{"formula": "4H-SiC", "case": "Re_{Si} center, 4H polytype, charge +1, spin 1, on the quasi-cubic site of Si, about C3v symmetry, nucleus: Re with 4 C at 1.97 to 1.99 Å, part of the defect and with the most spin", "xc": "HSE06", "net spin on the atom (in its Voronoi cell) [electrons]": 1.433, "net s spin on the atom (in its PAW sphere) [electrons]": 0.019, "net p spin on the atom (in its PAW sphere) [electrons]": -0.001, "net d spin on the atom (in its PAW sphere) [electrons]": 1.440}
{"formula": "orthorhombic HfO2", "sg": "Pca21, #29", "case": "nearest-neighbor Sr_{Hf}–H_{i} pair, charge 0, spin 1/2, about C1 symmetry, nucleus: Hf with 7 O at 2.02 to 2.24 Å, 3.1 Å from the atom with the most spin", "xc": "PBEsol on HSE06 geometries", "remark": "this charge is never the stable one; the electron may be partly the host's own", "net spin on the atom (in its Voronoi cell) [electrons]": -0.004}
{"formula": "rutile TiO2", "sg": "P42/mnm, #136", "case": "Ir_{Ti} center, charge +2, spin 3/2, about D2h symmetry, nucleus: Ir with 6 O at 1.89 to 1.94 Å, part of the defect and with the most spin", "xc": "DD-PBE0 on HSE06 geometries", "net spin on the atom (in its Voronoi cell) [electrons]": 1.509}
{"formula": "HfZrO4", "sg": "Pc", "case": "La on Hf's site next to Mg on Hf's site, polar orthorhombic phase, Hf and Zr in alternate (001) planes, charge 0, spin 1/2, about C1 symmetry, nucleus: La with 8 O at 2.20 to 2.98 Å, part of the defect, 4.46 Å from the atom with the most spin", "xc": "HSE06", "remark": "a lower, rearranged state exists", "net spin on the atom (in its Voronoi cell) [electrons]": 0.000}
{"formula": "3C-GaP", "case": "Zr_{Ga} center, charge -1, spin 1, about Td symmetry, nucleus: P with 4 Ga at 2.35 to 2.36 Å, 9.74 Å from the atom with the most spin, mean of 12 alike", "xc": "r²SCAN on HSE06 geometries", "net spin on the atom (in its Voronoi cell) [electrons]": 0.003}
{"formula": "diamond cubic Si", "sg": "Fd-3m", "case": "Zn on Si's site next to interstitial Cr, charge 0, spin 2, about Cs symmetry, nucleus: Si with 3 Si at 2.34 to 2.36 Å, 1 Zn at 2.53 Å and 1 Cr at 2.61 Å, 2.61 Å from the atom with the most spin, mean of 2 alike", "xc": "PBEsol on HSE06 geometries", "net spin on the atom (in its Voronoi cell) [electrons]": 0.014}
{"formula": "HfSiO4", "sg": "I41/amd", "case": "Si on Hf's site next to interstitial H, charge +2, spin 1/2, about C1 symmetry, nucleus: Si with 4 O at 1.58 to 1.67 Å, 1.67 Å from the atom with the most spin", "xc": "r²SCAN on HSE06 geometries", "net spin on the atom (in its Voronoi cell) [electrons]": -0.014}
{"formula": "zinc blende Si0.5Ge0.5", "sg": "F-43m, #216", "case": "nearest-neighbor B_{Si}–F_{i} pair, an ordered alloy, charge -1, spin 1/2, about C3v symmetry, nucleus: Si with 4 Ge at 2.40 to 2.41 Å, 5.97 Å from the atom with the most spin, mean of 6 alike", "xc": "r²SCAN on HSE06 geometries", "remark": "this charge is never the stable one; probably depends on the cell's size", "net spin on the atom (in its Voronoi cell) [electrons]": 0.009}